Calculated properties

Crystal, System, Functional, Remark, "Log10 of the backward rate constant in s⁻¹ (300 °C, per site at unit coverages)", Log10 of the reaction probability per collision from the gas (300 °C)
"bond-breaking step BI₃* → BI₂* + I* on boron-precovered molybdenum (110), 23.2 B nm⁻²", 1.12 nm² of surface per periodic cell, harmonic transition-state theory on rev-vdW-DF2, this method missed its lab check on clean surfaces' barriers, 6.1, 0.0